Computed values

Within r2SCAN meta-GGA, an O atom (bonded to 3 Ga; 3.10 Å from the defect) at an O vacancy (charge +2; the missing O was bonded to 4 Ga; nearest metals Ga at 2.0 Å, Ga at 2.1 Å, Ga at 2.3 Å, Ga at 2.4 Å and Ga at 3.6 Å) in amorphous gallium-zinc oxide (5:1 Ga:Zn) (remark: such values missed their lab check; a learned potential made the glass) is found to have an oxygen-17 quadrupolar coupling C_Q of 5.05 MHz and an asymmetry parameter η of the electric field gradient tensor of 0.64.
An O atom (bonded to 1 Ga and 2 Zn; 3.94 Å from the defect) at an O vacancy (charge +2; the missing O was bonded to 1 In, 1 Ga and 1 Zn; nearest metals Zn at 2.5 Å, In at 2.8 Å, Ga at 2.9 Å, Ga at 3.2 Å and Zn at 3.3 Å) in amorphous InGaZnO_x (In/Ga/Zn molar ratio 1/2/1) was studied in HSE06 on r2SCAN geometries (remark: such values missed their lab check; a learned potential made the glass), where its oxygen-17 quadrupolar coupling C_Q equals 5.25 MHz.
Within r2SCAN meta-GGA, an O atom (bonded to 1 In, 1 Ga and 1 Zn; 3.35 Å from the defect) at an O vacancy holding two H (charge +2; as one H on metal and a hydroxyl; the missing O was bonded to 3 In and 1 Zn; nearest metals In at 2.2 Å, In at 2.4 Å, Zn at 2.5 Å, In at 3.1 Å and In at 3.2 Å) in amorphous InGaZnO_x (In/Ga/Zn molar ratio 1/3/6) (remark: such values missed their lab check; a learned potential made the glass) is found to have an oxygen-17 quadrupolar coupling C_Q of 4.36 MHz and an asymmetry parameter η of the electric field gradient tensor of 0.85.
Within HSE06 on r2SCAN geometries, an O atom (bonded to 1 In and 2 Ga; 2.94 Å from the defect) at an O vacancy (charge +2; the missing O was bonded to 3 Ga; nearest metals Ga at 1.4 Å, Ga at 2.2 Å, Ga at 2.4 Å, Ga at 3.4 Å and Ga at 3.5 Å) in amorphous indium-gallium oxide (1:5 In:Ga) (remark: such values missed their lab check; a learned potential made the glass; the structure isn't a minimum in HSE06; includes a lasting rearrangement of the glass) is found to have an oxygen-17 quadrupolar coupling C_Q of 4.79 MHz.
Within HSE06 on r2SCAN geometries, an O atom (bonded to 2 Ga and 1 Zn; 3.45 Å from the defect) at an O vacancy (charge 0; the missing O was bonded to 2 Ga and 1 Zn; nearest metals Ga at 1.4 Å, Zn at 1.7 Å, Ga at 1.8 Å, Zn at 3.3 Å and Ga at 3.5 Å) in amorphous gallium-zinc oxide (2:1 Ga:Zn) (remark: such values missed their lab check; a learned potential made the glass) is found to have an oxygen-17 quadrupolar coupling C_Q of 5.68 MHz.
An O atom (bonded to 3 In and 1 Ga; 2.76 Å from the defect) at an O vacancy (charge 0; the missing O was bonded to 1 In and 2 Ga; nearest metals Ga at 1.7 Å, Ga at 2.0 Å, In at 2.4 Å, In at 2.9 Å and Ga at 3.7 Å) in amorphous indium-gallium oxide (2:1 In:Ga) was studied in r2SCAN meta-GGA (remark: such values missed their lab check; a learned potential made the glass; it may ionize in a larger cell), where its oxygen-17 quadrupolar coupling C_Q equals -2.67 MHz and its asymmetry parameter η of the electric field gradient tensor equals 0.59.
An O atom (bonded to 1 In and 2 Ga; 3.45 Å from the defect) at interstitial H (charge -1; as a hydroxyl; nearest metals Zn at 2.5 Å, In at 2.5 Å, Zn at 2.5 Å, In at 2.6 Å and Zn at 2.6 Å) in amorphous InGaZnO4 (cooled at 3 K/ps) was studied in LAK on r2SCAN geometries (remark: such values missed their lab check; a learned potential made the glass; it may ionize in a larger cell; metals trap two of the electrons, and in HSE06 such forms are almost never as stable as charge +1; includes a lasting rearrangement of the glass), where its oxygen-17 quadrupolar coupling C_Q equals 4.68 MHz.
An O atom (bonded to 4 In; 3.95 Å from the defect) at an O vacancy holding one H (charge -1; as H on metal; the missing O was bonded to 2 In, 1 Ga and 1 Zn; nearest metals Ga at 2.1 Å, In at 2.1 Å, Zn at 2.5 Å, In at 2.5 Å and In at 3.6 Å) in amorphous InGaZnO_x (In/Ga/Zn molar ratio 3/2/1) was studied in r2SCAN meta-GGA (remark: such values missed their lab check; a learned potential made the glass; metals trap two of the electrons, and in HSE06 such forms are almost never as stable as charge +1; includes a lasting rearrangement of the glass), where its oxygen-17 quadrupolar coupling C_Q equals -2.22 MHz and its asymmetry parameter η of the electric field gradient tensor equals 0.71.
An O atom (bonded to 1 In and 2 Ga; to 1 In and 3 Ga without the defect; 3.22 Å from the defect) at an O vacancy (charge 0; the missing O was bonded to 2 In and 1 Ga; nearest metals In at 1.6 Å, Ga at 1.8 Å, In at 2.7 Å, Ga at 3.0 Å and Ga at 3.3 Å) in amorphous indium-gallium oxide (1:2 In:Ga) was studied in HSE06 on r2SCAN geometries (remark: such values missed their lab check; a learned potential made the glass), where its oxygen-17 quadrupolar coupling C_Q equals -2.71 MHz.
Within HSE06 on r2SCAN geometries, an O atom (bonded to 3 In and 1 Ga; 3.50 Å from the defect) at an O vacancy (charge 0; the missing O was bonded to 3 In; nearest metals In at 1.6 Å, In at 2.2 Å, In at 2.6 Å, In at 2.8 Å and Ga at 3.0 Å) in amorphous indium-gallium oxide (3:1 In:Ga) (remark: such values missed their lab check; a learned potential made the glass) is found to have an oxygen-17 quadrupolar coupling C_Q of 2.02 MHz.
Within HSE06 on r2SCAN geometries, an O atom (bonded to 1 In and 3 Zn; 3.50 Å from the defect) at an O vacancy (charge +2; the missing O was bonded to 2 Ga and 2 Zn; nearest metals Ga at 1.9 Å, Zn at 2.4 Å, Ga at 2.4 Å, Zn at 2.5 Å and Zn at 3.6 Å) in amorphous InGaZnO_x (In/Ga/Zn molar ratio 2/1/3) (remark: such values missed their lab check; a learned potential made the glass; includes a lasting rearrangement of the glass) is found to have an oxygen-17 quadrupolar coupling C_Q of 1.31 MHz.
Within LAK on r2SCAN geometries, an O atom (bonded to 4 In at 2.13 to 2.59 Å) in amorphous InGaZnO_x (In/Ga/Zn molar ratio 3/1/1) (pristine, quenched model 8) (remark: such values missed their lab check; a learned potential made the glass) is found to have an oxygen-17 quadrupolar coupling C_Q of 3.98 MHz.
Within r2SCAN with semicore states, an O atom (bonded to 2 In and 2 Zn at 1.99 to 2.21 Å) in amorphous InGaZnO_x (In/Ga/Zn molar ratio 5/1/6) (pristine, quenched model 5) (remark: such values missed their lab check; a learned potential made the glass) is found to have an oxygen-17 quadrupolar coupling C_Q of -1.83 MHz.
An O atom (bonded to 2 In, 1 Ga and 1 Zn; to 2 In and 1 Zn without the defect; 2.67 Å from the defect) at an O vacancy holding one H (charge +1; as H on metal; the missing O was bonded to 1 In and 2 Ga; nearest metals Ga at 1.6 Å, In at 2.5 Å, Ga at 2.8 Å, Ga at 2.8 Å and In at 3.2 Å) in amorphous InGaZnO_x (In/Ga/Zn molar ratio 2/3/1) was studied in r2SCAN meta-GGA (remark: such values missed their lab check; a learned potential made the glass; includes a lasting rearrangement of the glass), where its oxygen-17 quadrupolar coupling C_Q equals -2.44 MHz and its asymmetry parameter η of the electric field gradient tensor equals 0.88.
Within LAK on r2SCAN geometries, an O atom (bonded to 1 Ga and 3 Zn; to 2 Ga and 2 Zn without the defect; 4.00 Å from the defect) at an O vacancy with one H 3.9 Å away (charge -1; as H on metal; the missing O was bonded to 3 Ga; the metals nearest to the vacant site are Ga at 1.3 Å, Ga at 1.5 Å, Zn at 1.8 Å, Zn at 3.2 Å and Zn at 3.3 Å) in amorphous gallium-zinc oxide (1:1 Ga:Zn) (remark: such values missed their lab check; a learned potential made the glass; metals trap two of the electrons; the sign means little, as η is near 1) is found to have an oxygen-17 quadrupolar coupling C_Q of -2.50 MHz.
An O atom (bonded to 3 In and 1 Zn at 2.04 to 2.38 Å) in amorphous In-Ga-Zn oxide (In:Ga:Zn = 4:1:1) (defect-free, quenched sample 6) was studied in LAK on r2SCAN geometries (remark: such values missed their lab check; a learned potential made the glass), where its oxygen-17 quadrupolar coupling C_Q equals -1.41 MHz.
An O atom (bonded to 2 Ga and 1 Zn; 2.28 Å from the defect) at an O vacancy with one H 3.1 Å away (charge -1; as H on metal; the missing O was bonded to 3 Ga; the metals nearest to the vacant site are Ga at 1.6 Å, Ga at 2.3 Å, Ga at 2.6 Å, Ga at 3.0 Å and Zn at 3.2 Å) in amorphous In-Ga-Zn oxide (In:Ga:Zn = 1:4:1) was studied in HSE06 on r2SCAN geometries (remark: such values missed their lab check; a learned potential made the glass; it may ionize in a larger cell; metals trap two of the electrons, and in HSE06 such forms are almost never as stable as charge +1; includes a lasting rearrangement of the glass), where its oxygen-17 quadrupolar coupling C_Q equals 5.39 MHz.
Within r2SCAN meta-GGA, an O atom (bonded to 4 In; 2.84 Å from the defect) at an O vacancy holding two H (charge +2; as one H on metal and a hydroxyl; the missing O was bonded to 2 In and 1 Zn; nearest metals Zn at 1.8 Å, In at 2.2 Å, In at 2.5 Å, In at 3.4 Å and In at 3.4 Å) in amorphous indium-zinc oxide (5:1 In:Zn) (remark: such values missed their lab check; a learned potential made the glass) is found to have an oxygen-17 quadrupolar coupling C_Q of 2.47 MHz and an asymmetry parameter η of the electric field gradient tensor of 0.71.
Within LAK on r2SCAN geometries, an O atom (bonded to 1 In and 3 Zn; 3.91 Å from the defect) at interstitial H (charge -1; as a hydroxyl; nearest metals Zn at 2.3 Å, In at 2.4 Å, Zn at 2.5 Å, Zn at 2.6 Å and In at 3.1 Å) in amorphous indium-zinc oxide (1:2 In:Zn) (remark: such values missed their lab check; a learned potential made the glass; it may ionize in a larger cell; metals trap two of the electrons, and in HSE06 such forms are almost never as stable as charge +1; includes a lasting rearrangement of the glass; the sign means little, as η is near 1) is found to have an oxygen-17 quadrupolar coupling C_Q of -2.31 MHz.
An O atom (bonded to 3 Ga; 2.55 Å from the defect) at an O vacancy (charge +2; the missing O was bonded to 4 Ga; nearest metals Ga at 2.1 Å, Ga at 2.1 Å, Ga at 2.3 Å, Ga at 2.4 Å and Ga at 3.1 Å) in Ga₂O₃ with an amorphous structure was studied in r2SCAN meta-GGA (remark: such values missed their lab check; a learned potential made the glass), where its oxygen-17 quadrupolar coupling C_Q equals 5.35 MHz and its asymmetry parameter η of the electric field gradient tensor equals 0.63.
An O atom (bonded to 4 Zn; 3.17 Å from the defect) at an O vacancy (charge +2; the missing O was bonded to 1 Ga and 2 Zn; nearest metals Ga at 1.8 Å, Zn at 2.1 Å, Zn at 2.5 Å, Zn at 3.2 Å and Zn at 3.6 Å) in amorphous gallium-zinc oxide (1:5 Ga:Zn) was studied in LAK on r2SCAN geometries (remark: such values missed their lab check; a learned potential made the glass), where its oxygen-17 quadrupolar coupling C_Q equals -1.49 MHz.
An O atom (bonded to 3 In and 2 Zn; 3.07 Å from the defect) at an O vacancy (charge +2; the missing O was bonded to 4 In and 1 Zn; nearest metals In at 2.3 Å, In at 2.3 Å, Zn at 2.4 Å, In at 2.4 Å and In at 2.5 Å) in amorphous In-Zn oxide (In:Zn = 2:1) was studied in HSE06 on r2SCAN geometries (remark: such values missed their lab check; a learned potential made the glass), where its oxygen-17 quadrupolar coupling C_Q equals -1.68 MHz.
Within LAK on r2SCAN geometries, an O atom (bonded to 2 In and 2 Ga; to 2 In and 1 Ga without the defect; 3.67 Å from the defect) at interstitial H (charge -1; as H on metal; nearest metals In at 1.8 Å, In at 2.2 Å, In at 2.5 Å, Ga at 3.0 Å and Ga at 3.2 Å) in amorphous indium-gallium oxide (1:1 In:Ga) (remark: such values missed their lab check; a learned potential made the glass; usually not the lowest form at this charge) is found to have an oxygen-17 quadrupolar coupling C_Q of 2.90 MHz.
Within HSE06 on r2SCAN geometries, an O atom (bonded to 1 In, 1 Ga and 1 Zn; 3.73 Å from the defect) at an O vacancy holding one H (charge +1; as H on metal; the missing O was bonded to 1 Ga and 3 Zn; nearest metals Zn at 2.0 Å, Zn at 2.2 Å, Ga at 2.3 Å, Zn at 2.7 Å and Zn at 3.3 Å) in amorphous InGaZnO_x (In/Ga/Zn molar ratio 2/1/2) (remark: such values missed their lab check; a learned potential made the glass) is found to have an oxygen-17 quadrupolar coupling C_Q of 5.69 MHz.